DFT results

According to DFT-PBEsol, tetragonal IrRu2MnV2 [I4/mmm, No. 139] (remark: not the ground state; doubtful: the cell and its end members may not have kept one structure) has a ΔE_mix vs. P4/mmm V2MnRu3 and P4/mmm V2MnIr3 of -16.91 meV/atom.